1. HfSiO4 (I41/amd), As substituting for O, 1 in 24: DFT-PBEsol (remark: doubtful: it includes the strain energy of another functional's geometry) substitution energy E_sub 9.82 eV
2. Ca₂WN₂(0 1 0) surface (C2/m, No. 12), 10.3 Å film: RPBE work function φ 2.16 eV
3. ThSiO₄ (thorium(IV) silicate) (I4₁/amd, No. 141), (1 1 0) face, 10.1 Å film: r2SCAN+D3(BJ)-ATM electron affinity 2.52 eV
4. PdPtSbI (P3m1), (11-20) surface, 4.2 Å film: DFT-PBE DOS within ~0.2 eV of EF 0.644 states/eV per atom